{"formula": "BiMgCo3O8", "sg": "R-3m", "xc": "r2SCAN+U", "heat of formation [eV atom⁻¹]": -1.38}
{"formula": "SrCa2SnH2", "sg": "Cmcm", "xc": "r²SCAN", "dNN(Ca–H) [Å]": 2.22, "dNN(Sr–H) [Å]": 2.41, "dNN(Ca–Sn) [Å]": 3.35}
{"formula": "Sr2Rh2Zn15", "sg": "R-3m", "xc": "r²SCAN", "avg. Bader charge (Sr) [e]": 1.33, "avg. Bader charge (Rh) [e]": -0.66, "avg. Bader charge (Zn) [e]": -0.09}
{"formula": "Nb3W3Mo2", "sg": "Immm", "xc": "r²SCAN", "bulk modulus B [GPa]": 254}
{"formula": "Rb4NaMg3F12", "sg": "Im-3m", "xc": "r²SCAN", "EFG asymmetry parameter η at the Mg site": 0.00, "magnitude of the Mg quadrupole coupling constant [MHz]": 11.1, "highest NQR transition frequency for Mg [MHz]": 3.33}
{"formula": "Ba2Sr3CaMg2Si4O16", "sg": "P3m1", "xc": "r²SCAN", "m* of holes parallel to the (001) plane [m_0]": 12, "m*h,∥c [m_0]": 2.8}
{"formula": "CaNiGe3", "sg": "I4mm", "xc": "r²SCAN", "elastic stiffness constant C11 [GPa]": 130, "elastic stiffness constant C12 [GPa]": 66.3, "elastic stiffness constant C13 [GPa]": 64.3, "elastic stiffness constant C33 [GPa]": 145, "elastic stiffness constant C44 [GPa]": 43.8, "elastic stiffness constant C66 [GPa]": 40.6}
{"formula": "ZnAl2Se2S2", "sg": "C2", "xc": "r²SCAN", "per-atom electron population of the occupied Zn(3d) states": 10, "occupied Zn 3d band center relative to the valence band maximum [eV]": -6.20, "per-atom electron population of the occupied Al(3p) states": 1.6, "per-atom electron population of the occupied Se(4p) states": 4.7, "occupied Se 4p band center relative to the valence band maximum [eV]": -2.08, "per-atom electron population of the occupied S(3p) states": 4.9}
{"formula": "Ce2MgNi2", "sg": "P4/mbm", "xc": "r²SCAN", "average interband ε₂ between 800 and 2500 nm": 44}
{"formula": "Ba2Ag2Au3", "sg": "Cmcm", "xc": "r²SCAN", "Ba 5d projected DOS at the Fermi level (states/eV per Ba atom)": 0.39, "Ag 4d projected DOS at the Fermi level (states/eV per Ag atom)": 0.023, "Au 5d projected DOS at the Fermi level (states/eV per Au atom)": 0.029}
{"formula": "K2SnS2", "sg": "P21/c", "case": "119Sn nuclear gamma resonance (NGR) spectrum", "xc": "r2SCAN+rVV10", "isomeric shift of Sn referred to CaSnO3 or SnO2 [mm/s]": 2.63, "Mössbauer quadrupole splitting of tin [mm/s]": 1.59, "Vzz(Sn) [×10²¹ V/m²]": -18.6, "EFG asymmetry parameter η at the Sn site": 0.44}
{"formula": "Sr2WN3", "sg": "P-1", "xc": "r²SCAN", "atomic volume [Å3/atom]": 17.3}
{"formula": "ZrIrIn2", "sg": "Cmcm", "xc": "r²SCAN", "real part of the relative permittivity at 633 nm": -2.5, "imaginary part of the dielectric function at 633 nm": 27}
{"formula": "Rb2NaSrCl5", "sg": "Cmc21", "xc": "r2SCAN+rVV10", "Vzz(Na) [×10²¹ V/m²]": 0.82, "EFG asymmetry parameter η at the Na site": 0.23, "magnitude of the Na quadrupole coupling constant [MHz]": 2.07, "highest NQR transition frequency for Na [MHz]": 1.04, "Vzz(Sr) [×10²¹ V/m²]": 3.38, "EFG asymmetry parameter η at the Sr site": 0.15}
{"formula": "MgCuSn2As4", "sg": "I-4", "xc": "r2SCAN+rVV10", "mean Mg Bader volume [Å³]": 7.2, "mean Cu Bader volume [Å³]": 15.9, "mean Sn Bader volume [Å³]": 25.1, "mean As Bader volume [Å³]": 32.5}
{"formula": "La2Pd4InGa", "sg": "P-3m1", "xc": "r²SCAN", "D(EF) [per eV per atom]": 0.48}
{"formula": "Mg2Pt5Cu", "sg": "I4/mmm", "xc": "r²SCAN", "unscreened plasma energy of the conduction electrons [eV]": 5.91, "lowest bare plasma energy over all polarisations [eV]": 5.70, "Q_LSP (−ε′/ε″) at 633 nm": 0.24, "percentage of solar radiation absorbed by an opaque slab [%]": 33, "fraction of daylight transmitted by a 10-nm-thick film [%]": 20, "hyperbolic bandwidth [eV]": 0.00}
{"formula": "CsRb3I4", "sg": "Pm-3m", "xc": "r2SCAN+rVV10", "conduction-band effective mass [m_0]": 0.35}
{"formula": "La4IrPSe2", "sg": "P2/m", "xc": "r2SCAN+rVV10", "dNN(La–Ir) [Å]": 2.81, "dNN(La–P) [Å]": 2.94, "dNN(La–Se) [Å]": 3.07}
{"formula": "MgAg3Ga3", "sg": "R-3", "xc": "r²SCAN", "atomic volume [Å3/atom]": 19.0}
{"formula": "Pd4Cu5Ge", "sg": "P-1", "xc": "r²SCAN", "imaginary part of the interband dielectric function at 0.5 eV": 83, "imaginary part of the interband dielectric function at 0.75 eV": 46, "imaginary part of the interband dielectric function at 1 eV": 32, "imaginary part of the interband dielectric function at 1.25 eV": 28, "imaginary part of the interband dielectric function at 1.5 eV": 25, "imaginary part of the interband dielectric function at 2 eV": 18}
{"formula": "PrFe2Ge2", "sg": "I4/mmm", "xc": "r²SCAN", "per-atom electron population of the occupied Pr(5d) states": 2.4, "centre of gravity of the occupied Pr 5d states with respect to the Fermi energy [eV]": -2.52, "per-atom electron population of the occupied Fe(3d) states": 6.7, "centre of gravity of the occupied Fe 3d states with respect to the Fermi energy [eV]": -2.72, "per-atom electron population of the occupied Ge(4s) states": 1.4, "centre of gravity of the occupied Ge 4s states with respect to the Fermi energy [eV]": -9.07}
{"formula": "MnScInS4", "sg": "Imma", "xc": "r²SCAN", "mean Mn Bader volume [Å³]": 11.4, "mean Sc Bader volume [Å³]": 10.1, "mean In Bader volume [Å³]": 19.2, "mean S Bader volume [Å³]": 28.0}
{"formula": "H3S2", "sg": "P1", "xc": "r2SCAN+rVV10", "VB1–VB2 splitting [eV]": 0.06}